Compound  Symmetry  System  Method  Calculated bandgap energy [eV]
AgSb  Cmcm  -  DFT-PBEsol  0.00
In5PSb4  I-4  at 3 GPa  DFT-HSE06  0.77